At the ωB97M-V/SMD//B3LYP-D4 level, the aqueous oxidation of the Si-Si bond of SiF-Si at a corner of a ten-atom cage cut from silicon and capped with H, as on a (111) face (a cluster model of silicon) by H2SO5 (3 further explicit waters, etchant at 1 mol/L, its parts already together, one-step oxidation) (remark: this method missed its lab check) shows a relative Gibbs energy of the pre-reactive complex (25 °C, separated reactants as zero) of 26.5 kJ/mol, a Gibbs energy of the transition state relative to the separated reactants (2 Si-O bonds form, Si-Si breaks, O-O breaks and 2 H transfers, 25 °C) of 113.0 kJ/mol and a ΔG$_{PC}$ relative to isolated reactants (T = 25 °C) of -475.9 kJ/mol.

At the HSE06 ΔSCF on r2SCAN geometries level, a Zn atom occupying a Ga lattice site adjacent to an In atom occupying a Ga lattice site in wurtzite GaN [No. 186] (charge -1, atom: Zn with 4 N at 2.00 to 2.02 Å, part of the defect) (remark: such values missed their lab check, which had only other elements) shows a Zn 2p BE shift referenced to the zinc-on-gallium defect with charge -1 of -0.01 eV.

At the hybrid DFT (HSE06) level, a Zn atom occupying a La lattice site in hexagonal La$_2$O$_3$ [No. 164] (charge 0, spin 1/2, about Cs symmetry, nucleus: Zn with 4 O at 2.00 to 2.11 Å, part of the defect, 3.33 Å from the atom with the most spin) (remark: a lower, rearranged state exists) shows a quadrupole coupling constant of ⁶⁷Zn of 24.0 MHz, a nuclear quadrupole coupling asymmetry η of 0.16, a site spin magnetisation (Voronoi-cell integration) of -0.003 electrons, a N$_s$↑ − N$_s$↓ in the atom's PAW sphere of -0.001 electrons, a p-orbital spin population in the atom's PAW sphere of -0.001 electrons and a N$_d$↑ − N$_d$↓ in the atom's PAW sphere of 0.001 electrons.

According to hybrid DFT (HSE06), a Ti atom occupying a Mg lattice site adjacent to a B atom occupying a Mg lattice site in cubic MgO [No. 225] (charge -1, spin 1, about Cs symmetry, nucleus: Ti with 6 O at 2.08 to 2.28 Å and 1 B at 2.17 Å, part of the defect and with the most spin) (remark: not checked against measurements) has a C$_Q$(⁴⁷Ti) of -37.5 MHz and a nuclear quadrupole coupling asymmetry η of 0.52.

According to LDA on r2SCAN+rVV10 geometries, a free-standing (110) film of 6 cation layers cut from rutile (P42/mnm) TiO2 (2×1 cell, bare, doped with 2 Ga for Ti and 1 O vacancy per 38 Å² cell, dopants in the second cation layer) (remark: the same calculation in r2SCAN+rVV10 missed its lab check) has a Ga segregation energy relative to the film centre, negative when favourable of 0.044 eV per Ga.

At the HISS level, a Sr atom occupying an Al lattice site in wurtzite AlN [No. 186] (net spin 3 μB at charge +2 and 2 μB at charge +1, in a metastable form at charge +1) (remark: the spin is unsure; this method missed its lab check) shows a (+/2+) charge transition level above the VBM of 0.68 eV and a (+/2+) charge transition level below the CBM of 5.93 eV.

According to PBEsol on rescaled r2SCAN geometries, a free-standing 1.43 nm thick (110) film of ScAl [Pm-3m] (6 atomic layers, 300 K, current along [1-10]) (remark: not checked against measurements) has a width-normalized ballistic conductance of 6.55 G₀/nm, a ballistic conductance per unit cross-sectional area of 0.357 ×10¹⁵ S/m², a bulk-normalized ballistic conductance per area of 0.937 and a relative conductivity σ/σ$_{bulk}$ (constant-τ approximation, same τ for both) of 0.735.

According to DD-r2SCAN, a Cu atom occupying a Hf lattice site in zircon-type HfO$_4$Si (net spin 4 μB at charge +1 and 3 μB at charge 0) (remark: the same atoms are lower as another defect; the spin is unsure) has a (0/+) charge transition level above the VBM of 1.32 eV and a (0/+) charge transition level below the CBM of 7.26 eV.

According to rev-vdW-DF2, CH$_3$ adsorbed on Si-terminated PtSi(011) (axes b < a < c) precovered with 5.1 F per nm² (1.58 nm² cell) (remark: this method missed its lab check on clean surfaces; the surface itself rearranges; the layer rearranges into a higher form than its reference, and a lower one may exist) has an E$_{ad}$ (negative = bound) of -2.14 eV and an E$_{ads}$ − E$_{ads}$(clean surface), positive if weaker of 0.88 eV.

At the PBEsol at r2SCAN's lattice level, a native F interstitial adjacent to a vacancy on the Ca sublattice in fluorite CaF$_2$ (charge -1, C3v symmetry, local vibrational mode: the only one, mainly a stretch of F-F) (remark: the structure may be metastable in r2SCAN) shows a harmonic wavenumber ν̃ of 890 cm⁻¹.

At the ωB97X-D3(BJ) level, the transition state of the gas-phase ligand exchange Al(CH3)2Cl + Si(CH3)3(N(CH3)2) → Al(N(CH3)2)(CH3)2 + SiCl(CH3)3 (singlet path) shows a magnitude of ν$_{imag}$ of 126 cm⁻¹ and a Hirshfeld charge of the first reactant fragment of -0.02 e.

At the DFT (r2SCAN) level, Sn on Se's site in MgZn3Se4 [P-43m] (an ordered alloy) (remark: this charge state isn't settled) shows a Q$_{Bader}$(Sn), q = +4 of 0.95 e, a Q$_{Bader}$(Sn), q = +3 of 0.64 e, a Q$_{Bader}$(Sn), q = +2 of 0.47 e, a Q$_{Bader}$(Sn), q = +1 of 0.00 e, a Q$_{Bader}$(Sn), q = 0 of -0.39 e and a Q$_{Bader}$(Sn), q = -1 of -0.55 e.

According to DFT (r2SCAN), an excess Pt atom dissolved in fluorosilicate glass (SiOF) at 7% F (charge +2, mean over cells' lowest sites) (remark: this method missed its lab check; the glass is a bond-switching model) has a minimum interatomic distance to Pt of 2.04 Å.

According to r2SCAN+rVV10 on r2SCAN geometries, (111) cleavage of cubic BN [No. 216] (with a stepped cut in a cell of 5.11 × 5.11 Å at 60°) (remark: not checked against measurements; may depend on the slab's thickness; the slab has begun to turn into another phase) has a relaxed W$_{sep}$ (two-surface total, lowest-energy r2SCAN geometry found) of 9.17 J/m2.

At the HSE06 on r2SCAN geometries level, a Ga atom (bonded to 4 O; to 5 O without the defect; 2.91 Å from the defect) at interstitial H (charge -1; as a hydroxyl; nearest metals Zn at 2.4 Å, Zn at 2.5 Å, Ga at 2.6 Å, Zn at 2.7 Å and Ga at 2.9 Å) in a-GaZnO (Ga:Zn = 1:1) (remark: such values missed their lab check; a learned potential made the glass; metals trap two of the electrons; the sign means little, as η is near 1) shows a nuclear quadrupole coupling constant C_Q of ⁷¹Ga of 14.8 MHz.

According to LC-ωPBE, a near-interface Ge dangling bond with three O back-bonds at GeO$_2$/Ge(110) (2.0 Å into the amorphous GeO2 from interface 2, total charge 0, reaction: Ge• + H2 → Ge-H + H) (remark: one path at one site in one model; not checked against measurements) has a ΔE$_{IS}$ vs. DB⁰ + H$_2$(g) of 0.02 eV, a relative energy of the transition state (zero: separated neutral dangling bond and H$_2$ gas molecule) of 1.07 eV, an energy of the final state with respect to the neutral dangling bond plus free H$_2$ of 0.94 eV and a ΔE$_{rxn}$ (separated reactants → separated products) of 0.92 eV.

At the harmonic transition-state theory on RPBE//rev-vdW-DF2 level, Al(CH$_3$)$_3$I(ads) → Al(CH$_3$)$_2$I(ads) + CH$_3$(ads) on Al/Cu-terminated θ CuAl$_2$(101) shows a base-10 logarithm of the forward reaction rate constant in s⁻¹ at 200 °C of 5.3, a base-10 logarithm of the forward reaction rate constant in s⁻¹ at 300 °C of 6.6 and a base-10 logarithm of the forward reaction rate constant in s⁻¹ at 400 °C of 7.5.

At the DFT (r2SCAN) level, a free-standing 0.23 nm thick (100) film of ZrN [Fm-3m] (1 atomic layer, 300 K, current along [011]) (remark: not checked against measurements; magnetic here, unlike the bulk, perhaps spuriously; functionals differ widely on its moments; another spin state competes) shows a ballistic conductance per unit width at E − E$_F$ = -0.2 eV of 2.09 G₀/nm, a ballistic conductance per unit width at E − E$_F$ = -0.1 eV of 2.02 G₀/nm, a ballistic conductance per unit width at E − E$_F$ = +0.1 eV of 2.34 G₀/nm and a ballistic conductance per unit width at E − E$_F$ = +0.2 eV of 2.42 G₀/nm.

According to HSE06 on r2SCAN geometries, a Zn atom (bonded to 3 O and 1 H; to 4 O without the defect; 1.66 Å from the defect) at an O vacancy holding one H (charge -1; as H on metal; the missing O was bonded to 1 In, 1 Ga and 2 Zn; nearest metals Zn at 1.8 Å, Zn at 1.9 Å, Ga at 2.1 Å, In at 2.4 Å and In at 3.4 Å) in amorphous In-Ga-Zn oxide (In:Ga:Zn = 2:3:1) (remark: such values missed their lab check; a learned potential made the glass; metals trap two of the electrons, and in HSE06 such forms are almost never as stable as charge +1) has a ⁶⁷Zn C_Q of 19.2 MHz.

According to rev-vdW-DF2, an ordered monolayer of the alkyne C12H5F17 (R-C≡CH → RCC* + ½ H2, R = 1H,1H,2H,2H-perfluorodecyl) on clean RuAl(110) (2.28 molecules per nm², 2 per cell) (remark: this kind of calculation missed its lab check; r2SCAN+rVV10's magnetism here may be an artefact; such tilts were far too large) has a tail tilt ⟨θ⟩ from the surface normal of 56 °.

At the HSE06 ΔSCF on r2SCAN geometries level, an Y atom occupying a Zr lattice site adjacent to a Hf atom occupying a Zr lattice site in baddeleyite (O$_2$Zr) (charge -1, atom: Hf with 7 O at 2.06 to 2.23 Å, part of the defect) (remark: such values missed their lab check, which had only other elements; the frozen core may make Hf's shifts 10 to 20% too large) shows a Hf 4f BE shift referenced to the hafnium-on-zirconium defect with charge 0 of -0.17 eV.

According to HSE06 on r2SCAN geometries, an O atom (bonded to 1 Ga and 2 Zn; to 2 Ga and 2 Zn without the defect; 3.27 Å from the defect) at an O vacancy (charge 0; the missing O was bonded to 3 Ga; nearest metals Ga at 1.3 Å, Ga at 1.8 Å, Ga at 2.9 Å, Zn at 3.4 Å and Ga at 3.5 Å) in a-GaZnO (Ga:Zn = 2:1) (remark: such values missed their lab check; a learned potential made the glass; includes a lasting rearrangement of the glass) has a ¹⁷O NMR quadrupolar coupling parameter C_Q of 5.00 MHz.

According to DFT (r2SCAN), W-doped InGaZnO$_4$ (R3m, 6.25% of Zn sites, 7.7×10²⁰ cm⁻³) (crystal with Ga and Zn in separate layers, periodic array of neutral dopants, at the undoped r2SCAN lattice, site symmetry 3m, no spin-orbit coupling) (remark: the same calculation in HSE06 missed its lab check) has an optical effective mass for E ∥ c (pure host, rigid bands, equal electron count) of 0.606 m_0 and an optical effective mass perpendicular to the c axis (undoped host, rigid bands, same electron concentration) of 0.458 m_0.

At the DFT (r2SCAN) level, the 19 O atoms (those within 4 Å of the defect) at an O vacancy with one H 3.8 Å away (charge -1; as H on metal; the missing O was bonded to 3 In; the metals nearest to the vacant site are In at 1.8 Å, In at 1.9 Å, In at 2.2 Å, In at 3.5 Å and In at 3.5 Å) in In$_2$O$_3$ in the amorphous state (remark: not checked against measurements; a learned potential made the glass; it may ionize in a larger cell; metals trap two of the electrons, and in HSE06 such forms are almost never as stable as charge +1; without the cell's charged background, about 0.2 eV higher per unit of positive charge) shows an average initial-state O 1s BE shift vs. the same atoms in the defect-free cell of 0.00 eV.

According to harmonic transition-state theory on optB88-vdW//rev-vdW-DF2, the reaction Ir(EtCp)(cod)* → Ir(cyclo[CCH2CH2CHCHCH2CH2CH])(EtCp)* + H* on Ir(211) precovered with 7.7 O per nm² (1.82 nm² cell, cod: 1,5-cyclooctadiene) (remark: the same calculation in rev-vdW-DF2 missed its lab check on clean surfaces' barriers; the barrier may be too high, as the path starts above the reactants' lowest state; any barrier to entering the layer is left out; may be too fast, as any rise to the separated fragments isn't counted) has a log10 γ (reaction probability per gas-phase collision with the surface, no blocking by the layer, 300 °C) of -1.0.

At the r2SCAN+rVV10 level, an In atom (in CH3In; bonded to C, and to 2 Si of the surface) of reacted InMe3 (split into CH3In (on Si) and 2 × CH3 (on Si)) on bare Si(111), with adatoms and rest atoms (2×2) (coverage 0.65 per nm²) (remark: the real surface's full reconstruction is left out; other products may be lower) shows a r(In-C) of 2.17 Å, a shortest adsorbate–surface In–Si distance of 2.59 Å, a distance from In to the farthest surface Si atom bonded to it of 2.66 Å and a height h above the top non-H atom of the adsorbate-free slab of 1.2 Å.

At the r2SCAN on r2SCAN+rVV10 geometries level, a surface Al atom (bonded to 6 Al, and to 2 O of the adsorbate; 0.2 Å above the adsorbate-free surface's top heavy atom) beside reacted RuO4 (split into O3Ru (on Al) and O (on Al)) on pristine Al(111) (coverage 0.91 per nm²) (remark: other products may be lower) shows an Al Bader charge (ground state) of 1.36 e and a Bader charge on core-ionised Al, counting the hole's positive charge of 0.41 e.

At the r2SCAN with HSE06 band edges level, a Li atom occupying a Ge lattice site in zinc blende Ge$_{0.5}$Si$_{0.5}$ [No. 216] (in the growth that favours it most, with chemical potentials relative to the elements of -0.6 eV for Li and 0 eV for Ge) (remark: not converged with the cell's size; not checked against measurements) shows an E$_f$(q = 0, E$_F$ = E$_{VBM}$) of 3.79 eV.

According to r2SCAN+rVV10, the etch step (*Ge)3GeBr + HF(g) → (*Ge)2GeBrF + *GeH (HF breaking the Ge-Ge back bond) on Br-terminated Ge(111) (one Br per surface Ge atom) (1.25 nm² cell) (remark: other bonds change too; the product probably lies well above its usual form) has a zero-point term in the energy of reaction, referenced to the separated reactants of 0.01 eV.

At the HSE06-D3(BJ)//r2SCAN+rVV10 with a ωB97M-V cluster correction level, the reaction N-H* + Si2H6 → N-SiH2(SiH3)* + H2 (first ligand exchange) on β-Si3N4(0001) with 6.0 NH2 and 6.0 NH per nm² (1.50 nm² cell) (remark: r2SCAN+rVV10 missed its lab check on barriers) shows a reaction barrier with respect to the adsorbed initial state of 1.57 eV, a saddle-point energy relative to the reactant asymptote of 1.14 eV, an E$_a$,rev (from adsorbed products) of 1.94 eV and an overall barrier for reaction and desorption, taken as the largest uphill energy difference from any earlier to any later state of 1.57 eV.

At the r2SCAN+rVV10 + harmonic transition-state theory on rescaled r2SCAN geometries and vibrations level, P$_{i}$ diffusion in orthorhombic IrSi [No. 62] (at rest P takes a site of Si and pushes that atom out, in the fastest direction, along [010], under 1 bar each of PH3 and H2, as if the solution stayed dilute and no compound formed) (remark: not checked against measurements; the lowest interstitial has a host atom off its site, which may take a high barrier to reach; in the undisturbed crystal it would dissolve less, bind to vacancies more strongly and perhaps move faster; one saddle of the network is mostly a move of host atoms, with an assumed prefactor; one hop wasn't confirmed by a DFT saddle, so a barrier may be higher) shows a base-10 logarithm of the permeability in atoms per meter per second at 100 °C of -19.3, a base-10 logarithm of the permeability in atoms per meter per second at 400 °C of -0.6 and a base-10 logarithm of the permeability in atoms per meter per second at 800 °C of 8.1.

At the RPBE on rescaled r2SCAN geometries level, a free-standing 0.43 nm diameter [0001] nanowire of WC [P-6m2] (4 atoms per repeat, as W2C2, in a competing spin state with moments of up to 1.41 μB that sum to 0.85 μB) (remark: partly reconstructed from the ideal cut; a lower magnetic state may have been missed) shows a ΔE per 4-atom cell with respect to the magnetic configuration with moments of up to 1.32 μB totalling 0.76 μB of 0.003 eV.